First-principles data

With PBEsol, we obtain for triclinic RbSbS<sub>2</sub> (P-1) (remark: doubtful) an electron effective mass m* of 0.76 m_e.

With r2SCAN, we obtain for orthorhombic Al<sub>4</sub>In<sub>2</sub>PSb<sub>5</sub> (Aem2) (remark: doubtful) an electron effective mass m* of 0.13 m_e.

Calculations on orthorhombic Ca<sub>2</sub>PtO<sub>4</sub> (Pbam) with PBEsol yield an electron effective mass m* of 1.00 m_e.

Calculations on Pb3SSe2 (P21/m) with r2SCAN (remark: doubtful) yield an electron effective mass m* of 0.16 m_e.

Calculations on orthorhombic GaAl<sub>3</sub>SbPAs<sub>2</sub> (Amm2) with SCAN (remark: doubtful: the cell isn't fully relaxed) yield an electron effective mass m* of 0.25 m_e.

Calculations on orthorhombic ZnSnSCl<sub>2</sub> (Cmcm) with MS-B86bl yield an electron effective mass m* of 0.67 m_e.

Calculations on monoclinic Cd<sub>4</sub>MgZn<sub>3</sub>S<sub>2</sub>Te<sub>6</sub> (Cm) with PBEsol yield an electron effective mass m* of 0.09 m_e.

Calculations on Pb2Sn2HgS5 (Cm) with r2SCAN yield an electron effective mass m* of 0.31 m_e.

With r²SCAN+D4, we obtain for monoclinic C<sub>3</sub>N<sub>2</sub>H<sub>4</sub>I (C2/m) an electron effective mass m* of 1.83 m_e.

With LDA, we obtain for monoclinic Na<sub>2</sub>Li<sub>2</sub>MgZnTe<sub>4</sub> (Cm) an electron effective mass m* of 0.15 m_e.

With PBEsol, we obtain for monoclinic Cd<sub>2</sub>Hg<sub>2</sub>ZnS<sub>5</sub> (Cm) an electron effective mass m* of 0.06 m_e.

With LDA, we obtain for Hf3SnS8 (P2/m) an electron effective mass m* of 0.38 m_e.